Simulation summary

crystal	symmetry	system	functional	remark	result
AlSeO4F	P-1, #2	neutral F monovacancy, 28-atom cell	DD-r2SCANH	doubtful: a hybrid seldom loses a moment, so this one has probably kept a false state from its start	calculated largest eigenvalue gap in the neighborhood of the Fermi level 3.788 eV; calculated energy separation between the highest filled and lowest empty states 0.000 eV; net spin magnetic moment per cell 0.000 μ_B; maximum atom-resolved spin moment 0.000 μ_B
VZr2Se6	R-3, #148	-	PET-OMat-S (machine-learned potential)	doubtful: it includes the strain energy of another functional's geometry	formation enthalpy -1.08 eV atom⁻¹